Calculated properties

SnGeSeTe (Pm) / rVV10 / lattice constant a 4.757 Å / lattice constant b 4.232 Å / lattice constant c 11.80 Å / density 5.563 g/cm³ / mean distance to the nearest neighbour 2.776 Å / β of the conventional cell 91.22 °
rhombohedral PbGeCTe (R3m, rhombohedral), ultrathin sheet, 1 layer thick / rev-vdW-DF2 (remark: doubtful) / work function 3.38 eV